Calculations on O8 Sr2 Ti3 (Cmmm) with G0W0 from r2SCAN, with spin-orbit coupling where it matters, averaged at 300 K, over all directions yield a mean electron mass by G0W0 of 0.94 mₑ.

Calculations on silicon monosulfide (SiS) (Cmc21) with G0W0 from r2SCAN, with spin-orbit coupling where it matters, averaged at 300 K, over all directions yield a mean electron mass by G0W0 of 0.361 mₑ.

With G0W0 from r2SCAN, with spin-orbit coupling where it matters, averaged at 300 K, over all directions, we obtain for La1 O4 Ti1 Tl1 (P4/nmm) a mean electron mass by G0W0 of 0.567 mₑ.

With G0W0 from r2SCAN, with spin-orbit coupling where it matters, averaged at 300 K, over all directions, we obtain for In1 Sb1 Te1 (Pnma) a mean electron mass by G0W0 of 0.29 mₑ.